Simulation summary

MgCd₂HgSe₄ (space group I4̄2m) by GGA-PBEsol => bulk modulus K 51 GPa
PdGeTe (space group P2₁3), neutral Pd monovacancy, 24-atom cell, chemical potentials of the pure elements by rev-vdW-DF2 (remark: doubtful: it includes the strain energy of another functional's geometry) => defect formation energy 2.06 eV
U₂Pt₂Sn (space group P4/mbm) by HSE => net spin moment 0.88 μB/atom
RuCoNi (space group Pmm2) by vdW-DF-cx => DOS within ~0.2 eV of E_F 1.305 states/eV per atom, spin polarisation near the Fermi level -26.52 %, maximum local spin moment 1.531 μ_B
SrPdSb (space group P-6m2), (11-20) surface, 11.3 Å film by r²SCAN => calculated band gap 0.00 eV
Ba₄ZrRu₃O₁₂ (space group R3̄m) by HSE => maximum local spin moment 1.284 μ_B
SnGeSi₄ (space group P3̄m1) by r²SCAN => a 3.995 Å, cell parameter along the c axis 19.73 Å
SrMg₂In₉ (space group P4/mmm) by r2SCAN-L => DOS within ~0.4 eV of E_F 0.452 states/eV per atom
Ag₉Cu (space group P4/mmm), (101) facet, 11.3 Å thin film by HSEsol => WF 4.15 eV
MoMn₂Al (space group P4/mmm), (110) facet, 4.2 Å thin film by r²SCAN (remark: doubtful) => WF 4.65 eV
SrMgAl4 (space group P-3m1), Cd substituting for Mg, 1 in 9 by HSE (remark: doubtful) => DOS within ~0.4 eV of E_F 0.424 states/eV per atom
purple plague (AuAl2) (space group Fm-3m), Mo substituting for Au, 25% Mo by r²SCAN => DOS within ~0.4 eV of E_F 0.426 states/eV per atom